DFT results

| Crystal | Case | Method | Remark | Contact hyperfine coupling to the Zn-67 nucleus [MHz] | Smallest-magnitude principal component of the zinc-67 hyperfine interaction [MHz] | Principal value of A(⁶⁷Zn) with the second-largest magnitude [MHz] | Zinc-67 principal hyperfine parameter A of largest magnitude [MHz] |
|---|---|---|---|---|---|---|---|
| amorphous InGaZnO4 of low density (5.53 g/cm³) | Zn atom (neighbours O at 1.87, 1.92 and 1.98 Å; nearest metal In at 2.68 Å; 2.61 Å from the defect) at an O vacancy holding one H (charge 0; as H on metal; the missing O was bonded to 2 In, 1 Ga and 1 Zn; nearest metals Ga at 1.8 Å, In at 2.0 Å, In at 2.5 Å, Zn at 2.6 Å and In at 3.2 Å) | LAK on r²SCAN geometries | not checked against measurements; a learned potential made the glass; the isotropic part lacks core polarization; this form is never the stable one in HSE06 | 77.0 | 64.0 | 70.0 | 98.0 |